Simulation summary

Q: What does DD-RSH-CAM give for Ru replacing Si in 4H-SiC (Wyckoff 2b site, 4-fold coordinated by C, mean neighbour distance 1.89 Å) (remark: less sure for a partly filled d or f shell; a charge may not be stable)?
A: The E(+/2+) - E_VBM is 0.09 eV and the E_CBM - E(+/2+) is 3.25 eV.